According to r²SCAN, LaRh3Ga2 (space group P6/mmm, no. 191) has a shear modulus μ of 76 GPa and a modulus of elasticity in tension of 196 GPa.
According to r²SCAN, Zr4InC3 (space group P6_3/mmc, no. 194) has a formation energy per atom of -0.94 eV atom⁻¹.
According to r²SCAN+rVV10, MnSn3Ge8Te12 (space group Cm, no. 8) has a K_0 of 35 GPa.
According to r²SCAN, HfZr4N (space group C2/c, no. 15) has a mass per unit volume of 7.75 g/cm3, an energy relative to the most stable decomposition products of 35 meV/atom, a cohesive energy per atom of 6.33 eV atom⁻¹ and a Fermi-level density of states of 0.62 per eV per atom.